DFT results

formula, system, theory, remark, "Zn 1s binding energy shift in the initial-state approximation, relative to the Zn mean in the pristine film [eV]", initial-state ΔBE(Zn 1s) vs. the same atom without the defect [eV]
"InGaZnO4 (amorphous, low density, 5.24 g/cm³)", "Zn atom (bonded to 4 O; 3.32 Å from the defect) at an O vacancy (charge +2; the missing O was bonded to 1 Ga and 2 Zn; nearest metals Zn at 2.1 Å, Zn at 3.1 Å, Zn at 3.3 Å, Zn at 3.4 Å and In at 3.4 Å)", r²SCAN, "not checked against measurements; a learned potential made the glass; includes a lasting rearrangement of the glass; without the cell's charged background, about 0.2 eV higher per unit of positive charge; with the core hole its sign may differ", 0.61, 0.56